Simulation summary

When Sn4RuMn (I4/mcm) is calculated with r2SCAN, the net moment is 0.0 μB per atom.

When Ag2NiMg3 (P4/mmm) is calculated with r2SCAN, the net moment is 0.0 μB per atom.

We ran r2SCAN+rVV10 on EuRaBr4 (C2/c) and found that its net moment is 1.2 μB per atom.

We ran r2SCAN+U on V3Na5Cl12 (P-62m) and found that its net moment is 0.4 μB per atom.

When Pu2LiKS4 (Cmcm) is calculated with r2SCAN, the net moment is 1.2 μB per atom.

We ran r2SCAN on Ba2ZnNbO6 (Fm-3m) and found that its net moment is 0.1 μB per atom.

When NaSnVCl6 (P-31c) is calculated with r2SCAN+U+rVV10, the net moment is 0.0 μB per atom.

When Am2LiCsO4 (Cmcm) is calculated with r2SCAN, the net moment is 1.5 μB per atom.

When Y2Co3NiGe4 (P-4m2) is calculated with r2SCAN, the net moment is 0.0 μB per atom.

When NaGdIn2Br6 (C2) is calculated with r2SCAN+rVV10, the net moment is 0.7 μB per atom.

We ran r2SCAN on Ga3Co2Sr3 (C2/m) and found that its net moment is 0.0 μB per atom.

When YFeAl4 (Pmma) is calculated with r2SCAN, the net moment is 0.0 μB per atom.

When UMo2O8 (Pban) is calculated with r2SCAN+U, the net moment is 0.0 μB per atom.

We ran r2SCAN on AlMnB (C2/m) and found that its net moment is 0.0 μB per atom.

We ran r2SCAN on PtGd3 (Pnma) and found that its net moment is 6.0 μB per atom.

When Ti3PtGa2 (P4/mmm) is calculated with r2SCAN, the net moment is 0.0 μB per atom.

When CuY6Te2 (P-62m) is calculated with r2SCAN+rVV10, the net moment is 0.1 μB per atom.

When Pt14NiTa (P4/mmm) is calculated with r2SCAN, the net moment is 0.0 μB per atom.

When Ni4NbB2 (Cmmm) is calculated with r2SCAN, the net moment is 0.1 μB per atom.

We ran r2SCAN on LiCa2PuS4 (P2/m) and found that its net moment is 0.6 μB per atom.

We ran r2SCAN on Ag5OF4 (I4/m) and found that its net moment is 0.1 μB per atom.

When Cu3Ti2 (P4/nmm) is calculated with r2SCAN, the net moment is 0.0 μB per atom.

When CeCs3F6 (Fm-3m) is calculated with r2SCAN+U, the net moment is 0.1 μB per atom.

We ran r2SCAN on Fe2Ti3 (P4/mmm) and found that its net moment is 0.0 μB per atom.

We ran r2SCAN+rVV10 on PuFr2Te3 (C2/m) and found that its net moment is 0.0 μB per atom.

When Ni15CuAl4 (P4/mmm) is calculated with r2SCAN, the net moment is 0.3 μB per atom.

We ran r2SCAN on AlNa6F12 (R-3) and found that its net moment is 0.2 μB per atom.

When TiPbKCl6 (Cc) is calculated with r2SCAN+U+rVV10, the net moment is 0.1 μB per atom.

When TlNpNbO6 (P-31c) is calculated with r2SCAN+U, the net moment is 0.1 μB per atom.

When Pu2Tl3Br8 (C2/m) is calculated with r2SCAN+rVV10, the net moment is 0.8 μB per atom.

When Pb3FeCa5 (P63/mcm) is calculated with r2SCAN, the net moment is 0.0 μB per atom.

When RuMnV (I4mm) is calculated with r2SCAN, the net moment is 0.0 μB per atom.